Calculated properties

LDA run on monoclinic Fe2Ni5 in C2/m, monoclinic finished: net magnetization = 1.2 μ_B/atom
HSE06 run on (100)-oriented tetragonal Rb2RuCl5Br surface in I4mm, tetragonal, 3.5 Å film finished: net magnetization = 0.2 μ_B/atom
LDA run on MgMnP in P4/nmm, (100) surface, 3.7 Å film finished: net magnetization = 1.3 μ_B/atom
PBEsol run on (100)-oriented orthorhombic Fe3RhPd2 surface in Cmmm, orthorhombic, 3.8 Å film finished: net magnetization = 1.9 μ_B/atom
HSE06 run on LaVOSe2 in C2/m, (010) surface, 3.9 Å film finished: net magnetization = 0.4 μ_B/atom
PBEsol+SOC run on (001)-oriented tetragonal HoAu2 surface in I4/mmm, tetragonal, 4.5 Å film finished: net magnetization = 1.2 μ_B/atom
HISS run on (100)-oriented tetragonal Co2NiB surface in I-4, tetragonal, 8.4 Å film finished: net magnetization = 1.0 μ_B/atom
HISS run on Cs2Ni3S4 in Fmmm, (110) surface, 5.0 Å film finished: net magnetization = 0.2 μ_B/atom
PBEsol run on tetragonal MnFe4Al3 in P4/mmm, tetragonal (remark: doubtful) finished: net magnetization = 0.4 μ_B/atom
r²SCAN run on (110)-oriented tetragonal Cr2Rh3Zn surface in P4/mmm, tetragonal, 6.3 Å film finished: net magnetization = 1.0 μ_B/atom
r2SCAN+D3(BJ)-ATM run on (11-20)-oriented rhombohedral BaMoF6 surface in R-3m, rhombohedral, 11.2 Å film finished: net magnetization = 0.2 μ_B/atom
r²SCAN run on (110)-oriented tetragonal Hf4CoAg surface in P4/mmm, tetragonal, 8.9 Å film finished: net magnetization = 0.1 μ_B/atom
WC run on (0001)-oriented rhombohedral MnFe4 surface in R-3m, rhombohedral, 4.0 Å film finished: net magnetization = 2.3 μ_B/atom
PBEsol run on rhombohedral NaNdSe2 in R-3m, rhombohedral finished: net magnetization = 0.8 μ_B/atom
r²SCAN run on (100)-oriented tetragonal Fe3Ni4Ga surface in I4/mmm, tetragonal, 8.8 Å film finished: net magnetization = 1.4 μ_B/atom
rVV10 run on rhombohedral manganese disulfide in R-3m, rhombohedral, two-dimensional crystal, 2 layers finished: net magnetization = 1.0 μ_B/atom
PBEsol run on Ca3CrN3 in Cmcm, (001) surface, 12.5 Å film (remark: doubtful) finished: net magnetization = 0.1 μ_B/atom
PBEsol run on (0001)-oriented rhombohedral ferric oxide surface in R-3c, rhombohedral, 6.6 Å film finished: net magnetization = 0.9 μ_B/atom
vdW-DF-cx run on CoPt2 in I4/mmm, (100) surface, 6.7 Å film finished: net magnetization = 0.9 μ_B/atom
HISS run on monoclinic Ir2Pt2Ni3 in C2/m, monoclinic finished: net magnetization = 0.7 μ_B/atom
PBEsol run on monoclinic Mn2SbVO6 in P2_1/c, monoclinic (remark: not the ground state) finished: net magnetization = 1.2 μ_B/atom
PBEsol+U+SOC run on MgMnTeSe in Pmm2 finished: net magnetization = 1.2 μ_B/atom
rVV10 run on monoclinic Hf2Zr2VSe10 in C2/m, monoclinic, two-dimensional crystal, 2 layers finished: net magnetization = 0.1 μ_B/atom
HSE06 run on (11-20)-oriented trigonal Ir2RhCo3 surface in P3m1, trigonal, 5.3 Å film finished: net magnetization = 1.3 μ_B/atom
r²SCAN run on (100)-oriented tetragonal YFe4Si2 surface in P4_2/mnm, tetragonal, 3.5 Å film finished: net magnetization = 1.6 μ_B/atom
PBEsol run on (100)-oriented tetragonal MnCo5Ga2 surface in I4/mmm, tetragonal, 6.0 Å film finished: net magnetization = 1.2 μ_B/atom
PBEsol run on Co3CuAl2 in P4mm finished: net magnetization = 0.4 μ_B/atom
PBEsol run on tetragonal Fe2CoB2 in P4/mbm, tetragonal finished: net magnetization = 0.8 μ_B/atom
r²SCAN run on (10-10)-oriented hexagonal Sc3MnAl3Si2 surface in P-62m, hexagonal, 11.4 Å film (remark: not the ground state) finished: net magnetization = 0.3 μ_B/atom
rev-vdW-DF2 run on (110)-oriented cubic VCrRuGa surface in F-43m, cubic, 8.4 Å film (remark: doubtful) finished: net magnetization = 0.5 μ_B/atom
LDA run on tetragonal TiCoNi6 in P4/mmm, tetragonal finished: net magnetization = 0.4 μ_B/atom
HSE06 run on (11-20)-oriented trigonal UV2O6 surface in P-31m, trigonal, 7.4 Å film finished: net magnetization = 0.4 μ_B/atom